DFT results

Formula; Space group; Method; Lowest Γ-point phonon frequency excluding acoustic modes (imaginary reported as negative) [cm-1]
Fr5CuO2Te; P4/mmm; HISS; 26.24